compound	space group	functional	total magnetic moment per atom [Bohr magnetons per atom]
Ni₂Al₂Si	P3̄m1	DFT-PBE	0.0
NaInP₂	P2₁	r²SCAN+rVV10	0.0
RbNaCu₂O₄	Pmmn	r²SCAN+rVV10	0.0
LiRh6GaH	F-43m	DFT (r2SCAN)	0.0